Computed values

* model SiOCH: methylated a-SiO$_{2}$, 2.8 Si-CH$_{3}$ nm⁻², 1.4 OH nm⁻², reaction OctPO3H2 → C8H18O3P* + H* (by O-H scission, opening one of the surface's Si-O bonds; OctPO3H2 = octylphosphonic acid), 2.90 nm² supercell, gas pressure 10 Pa: transition-state theory on ωB97M-V//r2SCAN+rVV10 (remark: r2SCAN+rVV10 missed its lab check on sticking probabilities; one patch of a glass that a learned potential made; the product can fall back, so it assumes a further step that takes 1 s; the slab may have a lower form; with estimated vibrations) log10 of the site-normalised net rate (s⁻¹) at 150 °C, parallel reactions not considered -14.8, log10 of the site-normalised net rate (s⁻¹) at 250 °C, parallel reactions not considered -15.0, log10 of the site-normalised net rate (s⁻¹) at 350 °C, parallel reactions not considered -15.6, log10 of the site-normalised net rate (s⁻¹) at 450 °C, parallel reactions not considered -15.9
* amorphous Si3N4 with 4.3 NH2 and 4.3 NH per nm², reaction N-H* + PCl3 → N-PCl2* + HCl, 1.16 nm² cell, gas at 10 Pa: transition-state theory on HSE06-D3(BJ)//r2SCAN+rVV10 (remark: r2SCAN+rVV10 missed its lab check on sticking probabilities; its edge-sharing tetrahedra may be unusually reactive; one patch of a glass that a learned potential made; the adsorbed by-product has given its proton to another atom; the adsorbed molecule has a nearly broken bond; the slab has a lower form) log10 of the site-normalised net rate (s⁻¹) at 150 °C, parallel reactions not considered 4.3, log10 of the site-normalised net rate (s⁻¹) at 250 °C, parallel reactions not considered 4.1, log10 of the site-normalised net rate (s⁻¹) at 350 °C, parallel reactions not considered 3.7, log10 of the site-normalised net rate (s⁻¹) at 450 °C, parallel reactions not considered 3.2